First-principles data

| compound | symmetry | system | method | remark | smallest-magnitude principal value of the ¹⁷⁷Hf hyperfine tensor [MHz] | ¹⁷⁷Hf principal hyperfine coupling constant (middle by magnitude) [MHz] | largest-magnitude principal value of the ¹⁷⁷Hf hyperfine tensor [MHz] |
|---|---|---|---|---|---|---|---|
| orthorhombic hafnium dioxide (HfO₂) | Pca2₁ | C_O–Mg_Hf, charge +1, spin 1/2, on the O site with 3 Hf at a mean 2.10 Å, about C1 symmetry, nucleus: Hf with 7 O at 2.10 to 2.29 Å, 2.99 Å from the atom with the most spin | hybrid DFT (HSE06) | the electron may be partly the host's own; the isotropic part lacks core polarization | 34.8 | 35.1 | 40.7 |